Computed values

formula	symmetry	case	method	remark	result
InGaZnO4 in the amorphous state	-	O atom (bonded to 2 Ga and 1 Zn; 2.00 Å from the defect) at an O vacancy (charge +2; the missing O was bonded to 2 Ga and 1 Zn; nearest metals Ga at 1.6 Å, Zn at 1.9 Å, Zn at 2.5 Å, Ga at 2.8 Å and Zn at 3.1 Å)	LAK on r2SCAN geometries	such values missed their lab check; a learned potential made the glass; includes a lasting rearrangement of the glass	C_Q (e²qQ/h) of ¹⁷O 4.80 MHz
6-atom Au cluster on single-layer hexagonal BN	-	unreacted adsorbed state	DFT (PBEsol)	the same calculation in r2SCAN+rVV10 missed its lab check	energy of the heaped or upright form less the flat-lying form -0.29 eV
amorphous Si3N4 slab terminated by NH2 (4.3 nm⁻²) and NH (4.3 nm⁻²)	-	C atom (in C4F5; bonded to 2 F and C) of reacted hexafluorobutadiene (split into C4F5 (on N) and F (on Si)), θ = 0.86 nm⁻²	HSE06 ΔSCF on r2SCAN+rVV10 geometries	its lab check passed, but had no case like this; one small patch, and a learned potential made the glass; the surface is metastable, as it has a lower form; other products may be lower; less sure, as electrons probably drifted into a level that the hole pulls down	C 1s BE (vs. E_vac of the adsorbate-free surface, one-point calibration to experiment) 293.78 eV
clean Mo(110)	-	ordered monolayer of the amine C12H27N (R-NH2 → RNH2*, R = dodecyl)	optB88-vdW on rev-vdW-DF2 geometries	this kind of calculation missed its lab check	most favourable monolayer density in terms of energy per molecule (of 3.58, 4.09 and 4.77) 3.58 molecules/nm²
3-hexyne adsorbed on Si(100)-(2×1), with one H on each dimer atom	-	molecular adsorption, coverage 0.85 nm⁻²	r2SCAN+rVV10	at best metastable, as a reacted form is lower in r2SCAN+rVV10	adsorption-induced deformation energy of the surface 0.00 eV; E(adsorbate in adsorbed geometry) − E(relaxed free adsorbate) 0.00 eV; adsorbate-slab interaction energy, excluding deformation energies -0.36 eV; ΔE_c,nl on adsorption (nonlocal dispersion term) -0.29 eV
SiO2 (amorphous, surface OH: 4.1 nm⁻²)	-	band of the antisymmetric Si-O stretch of O bonded to two Si (one mode per cell) at the reacting site after the step O-H* + Si(nPr)Cl3 → O-Si(nPr)Cl2* + HCl, cell covering 1.5 square nanometres	r2SCAN+rVV10	such values missed their lab check in r2SCAN+rVV10; one small patch, and a learned potential made the glass; the product may have lower forms	harmonic vibrational wavenumber ν̃ 1149 cm^-1; harmonic wavenumber ν̃ of the deuterated analogue (D instead of H) 1153 cm^-1
bare W(110)	-	Mo atom (in Cl3MoO; bonded to O and 3 Cl, and to 2 W of the surface) of the adsorbed product of the step MoOCl4 → MoOCl3* + Cl*, coverage 0.88 per nm²	RPBE ΔSCF on r2SCAN+rVV10 geometries	its lab check passed, but had no case like this; not fully relaxed in its magnetic state; its calibration, in a metal, may not carry over; the product may have lower forms; less sure for a transition metal in a compound	binding energy of the Mo 3d5/2 photoemission line (zero at the Fermi level, calibrated using one measured line) 227.91 eV
Ta(CH3)2Cl* → Ta(CH3)2* + Cl* on the N-terminated ε-TaN(10-11) surface	-	-	r2SCAN+rVV10//rev-vdW-DF2	the same calculation in rev-vdW-DF2 missed its lab check	forward barrier E_a,fwd, referenced to the adsorbed reactant 0.20 eV
IrAl	Pm-3m	Al on Ir's site paired with one Ir vacancy	DFT (PBEsol)	the same calculation in r2SCAN missed its lab check on diffusion in compounds	migration energy barrier 3.77 eV; E_m relative to the lowest metastable minimum on the path 3.06 eV
CH2C(CH)OH* dissociation to CH2C(CH)O* + H* at the (10-11) surface of ruthenium	-	-	RPBE//rev-vdW-DF2	not checked against measurements	ΔE of reaction with adsorbates at infinite separation -0.30 eV
C6* (ring) → C6* (chain) on NbSi2(10-12) (Si-terminated)	-	chain-C6: a chain of bare carbon atoms, ring-C6: a ring of bare carbon atoms	harmonic transition-state theory on RPBE//rev-vdW-DF2	the surface itself rearranges	log10 k_f(200 °C) in s⁻¹ 8.7; log10 k_f(300 °C) in s⁻¹ 9.5; log10 k_f(400 °C) in s⁻¹ 10.1; lg(k_rev/s⁻¹) at 300 °C 2.0
t-phase ZrO2 (space group P42/nmc) with 3.12 cation% Sc and 3.12 cation% Ta	-	stress-free, Zr30ScTaO64 SQS supercell, one configuration	DFT-LDA	not checked against measurements	computed band gap (counting any defect levels) 3.89 eV